orthorhombic Rb3Br2Cl (Cmcm) by HSE06 => calculated energy gap 5.54 eV